r2SCAN+rVV10 predicts that an unsupported 10-cation-layer (111) slab cleaved from ferroelectric o-Hf0.5Zr0.5O2 (Pca21) (polar axis: c, ordering: alternate Hf and Zr planes, adsorbates: none) (remark: not checked against measurements; includes the effect of the field from its faces' net charge) has an excess normal force per unit width per face along the 7.14 Å cell edge (positive in tension) of 1.56 N/m, an excess stress per surface transverse to the 7.14 Å cell edge (positive values tensile) of 2.20 N/m and a per-face excess shear stress magnitude along the 7.14 Å cell vector of 0.30 N/m.